## Fe6BP (C2, no. 5)
DFT-r2SCAN results
formation enthalpy: -0.2 eV/atom

## Cd2Ni2MgTb2 (Cmmm, no. 65)
DFT-r2SCAN results
formation enthalpy: -0.4 eV/atom

## Sr2BaO3 (P-3m1, no. 164)
DFT-r2SCAN results
formation enthalpy: -2.9 eV/atom

## Cs6PdSn2 (R-3m)
DFT-r2SCAN results
formation enthalpy: -0.1 eV/atom

## pyrochlore V2Y2O7
DFT-r2SCAN results
formation enthalpy: -3.2 eV/atom

## Rh2TaMg (P4/mmm, no. 123)
DFT-r2SCAN results
formation enthalpy: -0.6 eV/atom

## ordered Bi2In0.75Al0.25NbO7 (P2/m, no. 10)
DFT-HSE06 results
formation enthalpy: -1.8 eV/atom

## Zr8MnCu (P-3m1)
DFT-r2SCAN results
formation enthalpy: 0.1 eV/atom

## Sr2CrNbO6 (Fm-3m)
DFT-r2SCAN results
formation enthalpy: -3.1 eV/atom

## MgSi (P2_1/m, no. 11)
DFT-PBEsol results
formation enthalpy: -0.1 eV/atom

## Cu2SnSe2S (Cc), no spin
DFT-r2SCAN results
formation enthalpy: -0.4 eV/atom

## Pr24Mg7Bi (P4/mmm)
DFT-r2SCAN results
formation enthalpy: -0.1 eV/atom

## Pr2Mn3Cu9As7 (P-6)
DFT-r2SCAN results
formation enthalpy: -0.5 eV/atom

## Bi10Te3 (R-3m, no. 166)
r2SCAN+D4 results
formation enthalpy: -0.1 eV/atom

## AgAlTe2 (I-42d)
DFT-HSE06 results
formation enthalpy: -0.5 eV/atom

## CdZrAs2O8 (C2/m, no. 12)
DFT-r2SCAN results
formation enthalpy: -2.0 eV/atom